PbCu2GeO4 (space group I222, orthorhombic)
functional: r2SCAN
density: 7.487 g/cc
mean nearest-neighbour distance: 1.937 Å
lattice parameter a: 5.435 Å
b-axis length: 5.469 Å
unit-cell edge length c: 7.029 Å
⟨d⟩ from the Cu site to its 4 NNs: 2.145 Å

L12 CrPd3, (001) in-plane biaxial strain of +1.6%
functional: r2SCAN
density: 10.34 g/cc
mean nearest-neighbour distance: 2.746 Å
minimum first-shell distance around Cr: 2.746 Å
longest Cr bond length in the first coordination shell: 2.798 Å
lattice strain Δd/d_0 of the (001) planes: -2.232 %

Ti2Fe2RhCuAl2 (space group P-4m2)
functional: PBEsol
density: 6.999 g/cc
mean nearest-neighbour distance: 2.536 Å
lattice parameter a: 4.149 Å
unit-cell edge length c: 5.897 Å
⟨d⟩ from the Cu site to its 8 NNs: 2.535 Å

Na2AgAuTe2 (space group Amm2, orthorhombic)
functional: r2SCAN
density: 6.308 g/cc
mean nearest-neighbour distance: 2.933 Å
lattice parameter a: 8.327 Å
b-axis length: 9.398 Å
unit-cell edge length c: 16.31 Å

RuZn7 (space group Fm-3m, cubic), -1% uniaxial strain parallel to [001]
functional: r2SCAN
density: 8.450 g/cc
mean nearest-neighbour distance: 2.681 Å
minimum first-shell distance around Ru: 2.681 Å
longest Ru bond length in the first coordination shell: 2.700 Å
average strain perpendicular to the loading direction: 0.382 %

MgZn2SSe2 (space group P3m1)
functional: r2SCAN
density: 5.182 g/cc
mean nearest-neighbour distance: 2.610 Å
lattice parameter a: 3.737 Å
unit-cell edge length c: 9.142 Å
⟨d⟩ from the Zn site to its 6 NNs: 2.632 Å

Sc4CoPt3 (space group Pmm2)
functional: PBEsol
density: 9.766 g/cc
mean nearest-neighbour distance: 2.647 Å
lattice parameter a: 3.321 Å
b-axis length: 4.338 Å
unit-cell edge length c: 9.727 Å
⟨d⟩ from the Pt site to its 9 NNs: 2.769 Å

Pt7Ni (space group Fm-3m), spins alternating (111) planes
functional: PBEsol
density: 20.32 g/cc
mean nearest-neighbour distance: 2.738 Å

TiAl7 (space group Fm-3m, cubic), (001) in-plane biaxial strain of +1%
functional: r2SCAN
density: 3.066 g/cc
mean nearest-neighbour distance: 2.821 Å
minimum first-shell distance around Al: 2.821 Å
longest Al bond length in the first coordination shell: 2.849 Å
lattice strain Δd/d_0 of the (001) planes: -1.012 %

ordered Cd0.5Zn0.5CuO2 (space group Pmmm, orthorhombic)
functional: rev-vdW-DF2
density: 6.269 g/cc
mean nearest-neighbour distance: 2.018 Å
lattice parameter a: 3.202 Å
b-axis length: 5.520 Å
unit-cell edge length c: 5.529 Å
⟨d⟩ from the Cd site to its 8 NNs: 2.520 Å

CrFe2S4 (space group P-1, triclinic)
functional: PBEsol
remark: doubtful
density: 5.343 g/cc
mean nearest-neighbour distance: 2.210 Å
lattice parameter a: 3.206 Å
b-axis length: 5.648 Å
unit-cell edge length c: 5.832 Å
⟨d⟩ from the Fe site to its 9 NNs: 2.447 Å

SnS2 (space group R-3m)
functional: r2SCAN+rVV10
density: 3.932 g/cc
mean nearest-neighbour distance: 2.569 Å
lattice parameter a: 3.651 Å
⟨d⟩ from the Sn site to its 6 NNs: 2.569 Å
experimental value: SnS2 (α): density = 4.5 g/cm³

SrTiV2O8 (space group C2/m, monoclinic)
functional: HSE06
density: 3.474 g/cc
mean nearest-neighbour distance: 1.782 Å
lattice parameter a: 8.700 Å
b-axis length: 5.592 Å
unit-cell edge length c: 7.180 Å
lattice angle β of the conventional cell: 91.11 degrees

Cs3KRb2O6 (space group Imm2, orthorhombic)
functional: PBEsol
density: 4.191 g/cc
mean nearest-neighbour distance: 2.152 Å
lattice parameter a: 6.204 Å
b-axis length: 12.52 Å
unit-cell edge length c: 7.191 Å
average distance from the O site to the atoms in its nearest-neighbour shell: 1.490 Å

AuBr3 (space group P21/c)
functional: rev-vdW-DF2
density: 5.982 g/cc
mean nearest-neighbour distance: 2.462 Å
lattice parameter a: 6.653 Å
b-axis length: 11.81 Å
unit-cell edge length c: 6.730 Å
lattice angle β of the conventional cell: 113.5 degrees

FeAu8 (space group I4/mmm, tetragonal)
functional: PBEsol
density: 18.19 g/cc
mean nearest-neighbour distance: 2.811 Å
lattice parameter a: 8.688 Å
unit-cell edge length c: 3.945 Å
⟨d⟩ from the Fe site to its 12 NNs: 2.819 Å

C6H12N4O8Sn (space group P-1)
functional: rVV10
density: 1.990 g/cc
mean nearest-neighbour distance: 1.182 Å
b-axis length: 7.433 Å
unit-cell edge length c: 12.57 Å
⟨d⟩ from the Sn site to its 4 NNs: 2.189 Å

Sc3BiN (space group Pm-3m, cubic)
functional: r2SCAN
density: 6.575 g/cc
mean nearest-neighbour distance: 2.430 Å
lattice parameter a: 4.488 Å
⟨d⟩ from the Bi site to its 12 NNs: 3.173 Å

spinel MgSc2S4, +1.5% uniaxial strain parallel to [001]
functional: PBEsol
density: 2.709 g/cc
mean nearest-neighbour distance: 2.476 Å
minimum first-shell distance around Sc: 2.563 Å
longest Sc bond length in the first coordination shell: 2.574 Å
average strain perpendicular to the loading direction: -0.611 %

D022-Mn3Ga (space group I4/mmm)
functional: r2SCAN
remark: not the ground state
density: 7.559 g/cc
mean nearest-neighbour distance: 2.593 Å
lattice parameter a: 3.851 Å
unit-cell edge length c: 6.950 Å
smallest separation between any gallium atom and another atom: 2.593 Å
experimental value: density = 7184 kg/m³ (tetragonal, 300 K, from X-ray cell), a = 3.901, c = 7.12 Å (D022)

CO2 (space group P42/mnm, tetragonal), starting from the P41212 structure
functional: r2SCAN+rVV10
density: 1.806 g/cc
mean nearest-neighbour distance: 1.161 Å
unit-cell edge length c: 4.602 Å
smallest separation between any carbon atom and another atom: 1.161 Å
experimental value: CO2 (solid, Pa-3): density = 1.607 g/cm³ (163 K)

Sc4Y3Te (space group Cmmm, orthorhombic)
functional: PBEsol
density: 4.233 g/cc
mean nearest-neighbour distance: 2.934 Å
lattice parameter a: 10.72 Å
b-axis length: 12.26 Å
unit-cell edge length c: 3.428 Å
⟨d⟩ from the Y site to its 6 NNs: 3.260 Å

HfCu4Zn (space group F-43m, cubic), -1% uniaxial strain parallel to [110]
functional: r2SCAN
density: 10.36 g/cc
mean nearest-neighbour distance: 2.538 Å
minimum first-shell distance around Hf: 2.822 Å
longest Hf bond length in the first coordination shell: 2.966 Å
average strain perpendicular to the loading direction: 0.286 %

CdScSbS (space group R3m, rhombohedral)
functional: PBEsol
density: 4.412 g/cc
mean nearest-neighbour distance: 2.574 Å
lattice parameter a: 4.313 Å
unit-cell edge length c: 21.81 Å
⟨d⟩ from the Sc site to its 4 NNs: 2.698 Å

hexagonal close-packed Ar
functional: HSE06+D3
density: 1.562 g/cc
experimental value: Ar (solid, Fm-3m): density = 1.636 g/cm³ (solid near melting point)

Na2MnSnO4 (space group P2/m, monoclinic), ferromagnetic (100) sheets with alternating magnetization
functional: r2SCAN
density: 4.982 g/cc
mean nearest-neighbour distance: 2.175 Å

L10 CoNi (space group P4/mmm), started as Cmmm
functional: PBEsol
density: 9.411 g/cc
mean nearest-neighbour distance: 2.425 Å
lattice parameter a: 2.425 Å
unit-cell edge length c: 3.530 Å
smallest separation between any nickel atom and another atom: 2.425 Å

Na2CaMnP2O8 (space group P-3m1, trigonal)
functional: HSE06
density: 3.338 g/cc
mean nearest-neighbour distance: 1.734 Å
lattice parameter a: 5.323 Å
unit-cell edge length c: 6.709 Å
⟨d⟩ from the Ca site to its 6 NNs: 2.554 Å

MnCo2Ni5 (space group Cmmm, orthorhombic)
functional: PBEsol
density: 9.152 g/cc
mean nearest-neighbour distance: 2.438 Å
lattice parameter a: 4.897 Å
b-axis length: 7.045 Å
unit-cell edge length c: 4.904 Å
⟨d⟩ from the Co site to its 12 NNs: 2.464 Å

ZrNbSiGe (space group Pmmm, orthorhombic)
functional: r2SCAN
density: 6.773 g/cc
mean nearest-neighbour distance: 2.682 Å
lattice parameter a: 3.760 Å
b-axis length: 3.826 Å
unit-cell edge length c: 4.856 Å
⟨d⟩ from the Nb site to its 12 NNs: 2.948 Å

SnSeTe (space group P1, triclinic)
functional: rev-vdW-DF2
density: 6.386 g/cc
mean nearest-neighbour distance: 2.868 Å
lattice parameter a: 6.998 Å
b-axis length: 7.207 Å
unit-cell edge length c: 8.192 Å
⟨d⟩ from the Sn site to its 8 NNs: 3.208 Å

NaCl-type GaTe, +1.5% uniaxial strain parallel to [001]
functional: r2SCAN
density: 6.468 g/cc
mean nearest-neighbour distance: 2.918 Å
minimum first-shell distance around Te: 2.918 Å
longest Te bond length in the first coordination shell: 2.974 Å
average strain perpendicular to the loading direction: -0.404 %
experimental value: unstrained GaTe (monoclinic, C2/m): density = 5.44 g/cm³